Computed values

Crystal, Symmetry, System, lab value, Functional, Remark, Result
La7O8Te2, "I4mm, #107", -, -, r2SCAN+D4, -, volume per atom 23 Å^3/atom
Ti3C2Bi, "P63/mmc, #194", -, -, r²SCAN, -, enthalpy of formation -0.7 eV/atom
PbSe, Cmcm, -, "PbSe (Fm-3m): hole mass 0.34 m_e (300 K); PbSe (NaCl type, Fm-3m): electron mass 0.3 m_e (300 K, density-of-states)", r²SCAN, -, electron DOS mass 0.31 m_0; hole density-of-states effective mass 0.94 m_0; average hole effective mass (r2SCAN) 0.22 m_0; smallest vertical gap to the next band up among states near the conduction band edge 0.44 eV; minimum directional electron effective mass 0.15 m_0; m*_e along the heaviest axis 0.20 m_0
Pd17La3Sr4, "P-43m, #215", neutral Pd monovacancy, -, r²SCAN, -, vacancy-induced Δμ_tot 0.00 Bohr magnetons
Au4Cu, "R-3m, #166", -, -, r²SCAN, -, enthalpy of formation 0.0 eV/atom
Al3S4Cl, "C2, #5", -, -, r²SCAN, -, volume per atom 23 Å^3/atom
BeZr2Ge3Se, "P4/nmm, #129", -, -, r²SCAN, -, bulk modulus 116 GPa
beta-FeB, Pnma, interstitial H, -, r²SCAN, -, H binding energy (one added atom) -1.35 eV; change in cell volume induced by one extra hydrogen atom 2.3 Å3; change in total magnetic moment of the cell on adding one H atom 0.08 Bohr magnetons; net magnetic moment reduction caused by one added H atom -0.08 Bohr magnetons
Ir2Ru2Si3P(100) surface, "P21/c, #14", -, -, r²SCAN, -, E_surf 1.7 J/m²
CuAcAs2(102) surface, "P21/m, #11", -, -, r2SCAN+rVV10, -, E_surf 1.0 J/m²
Ag2Zr5H8(103) surface, "I4/mmm, #139", -, -, PBEsol, -, electron work function 3.9 eV
GaSrPO, "R3m, #160", -, -, r2SCAN+rVV10, -, volume per atom 20 Å^3/atom
CrV2MoN5, P63mc, (0001) surface, -, r²SCAN, -, E_surf 1.8 J/m²
Ir2CaP2, "P3221, #154", elements: metals, -, r²SCAN, another defect is cheaper, lowest formation energy of an A_B + B_A antisite defect pair 5.98 eV
AlGaLi2Te2Se2, "Pc, #7", -, -, HSE06+D3, -, "calculated smallest direct band-gap energy E_g,dir 3.01 eV; calculated band gap including spin-orbit coupling 2.69 eV; ρ_calc 4.38 g/cm3; energy relative to competing phases 36 meV per atom"
Sc3InO6, Ia-3, -, -, r²SCAN, -, bulk modulus 180 GPa
PdNi2Co3, "C2/m, #12", -, -, r²SCAN, -, enthalpy of formation 0.0 eV/atom
VF5, P-4, -, -, HSE06, -, calculated E_gap 4.9 eV
SbSe2, C2/m, -, -, r2SCAN+rVV10, -, enthalpy of formation -0.2 eV/atom
AlAuY2(331) surface, "Fm-3m, #225", -, -, r²SCAN, -, electron work function 3.4 eV
TbCsS2, "R-3m, #166", -, -, r2SCAN+rVV10, -, volume per atom 29 Å^3/atom
LaMo6Se8, R-3, -, -, r²SCAN, -, ρ_calc 7.00 g/cm3; energy relative to competing phases -16 meV per atom; E_coh 4.76 eV/atom; total DOS at the Fermi energy 0.51 per eV per atom
BePb2Si2O7, "P-421m, #113", -, -, DD-r2SCANH with spin-orbit coupling, -, excess of the smallest direct bandgap over the fundamental bandgap at the DD-r2SCANH level 0.33 eV
Al3Fe2(001) surface, "I4/mmm, #139", -, -, r²SCAN, -, E_surf 1.2 J/m²